Simulation summary

With r2SCAN, we obtain for Zn at the [001] Σ13 (510) symmetric tilt grain boundary in fcc Cu (substituting for Cu 2.8 Å from the boundary plane, one solute atom per 0.98 nm²) (remark: this method missed its lab check) a segregation energy from a substitutional site in bulk Cu (negative if bound) of -0.02 eV.
Calculations on Ni at the coincidence interface of Cu(001) with TiN(001) (substituting for Cu 3.0 Å from the interface plane, one solute atom per 0.83 nm², matched at 13:9 surface cells, rotated by 33.7°, TiN strained by 1.5% and 1.5%) with r2SCAN (remark: not checked against measurements; an idealized interface, with no sites tried inside the TiN) yield a segregation energy from a substitutional site in bulk Cu (negative if bound) of 0.07 eV.
Calculations on Br at the coincidence boundary between Cu (111) and Ru (0001) (substituting on the most open Cu site, one solute atom per 0.72 nm², matched at 13:12 surface cells, rotated by 16.1°, Ru strained by -2.7% and -2.7%) with r2SCAN (remark: not checked against measurements; an idealized interface, with no sites tried inside the Ru) yield a segregation energy from a substitutional site in bulk Cu (negative if bound) of -0.43 eV.